Computed values

r2SCAN+rVV10 run on monoclinic hafnium sulfide HfS₃(101) (#11), terminated by S over S and HfS, from the bulk band edges finished: ionization potential = 6.04 eV
r²SCAN run on orthorhombic zinc indium tantalum nitride Zn₂InTaN₄(110) (#31), terminated by In over N, from the bulk band edges finished: ionization potential = 5.40 eV
HSE run on orthorhombic palladium oxide PdO₂(010) (#58), terminated by half a layer of O over Pd, 2 O and Pd, from the bulk band edges finished: ionization potential = 9.00 eV
r2SCAN+U run on orthorhombic strontium iron oxide Sr₃Fe₂O₅(001) (#71), terminated by O over Sr, from the bulk band edges finished: ionization potential = 2.91 eV